DFT results

Al1 As2 In4 P3 (space group I-4m2, no. 119), cell parameters taken from In4AlP3Sb2 by r²SCAN -> second-order elastic constant C33 72.93 GPa, second-order elastic constant C44 41.09 GPa, νH 0.191, longitudinal acoustic velocity (polycrystalline average) 4.483 km/s, speed of sound (shear waves, polycrystal) 2.770 km/s, elastic Debye temperature θD 298.8 K
Pt3 W1 (space group R-3m, no. 166) by HISS -> second-order elastic constant C33 489.9 GPa, second-order elastic constant C44 74.06 GPa, νH 0.430, longitudinal acoustic velocity (polycrystalline average) 4.109 km/s, speed of sound (shear waves, polycrystal) 1.442 km/s, elastic Debye temperature θD 197.5 K
Au1 Ca2 P1 (space group R3m, no. 160) by r²SCAN -> second-order elastic constant C33 61.39 GPa, second-order elastic constant C44 16.88 GPa, νH 0.294, longitudinal acoustic velocity (polycrystalline average) 3.733 km/s, speed of sound (shear waves, polycrystal) 2.016 km/s, elastic Debye temperature θD 223.4 K
Lu1 Se2 Tl1 (space group R-3m, no. 166) by GGA-PBEsol -> second-order elastic constant C33 84.37 GPa, second-order elastic constant C44 32.19 GPa, νH 0.253, longitudinal acoustic velocity (polycrystalline average) 3.172 km/s, speed of sound (shear waves, polycrystal) 1.824 km/s, elastic Debye temperature θD 201.5 K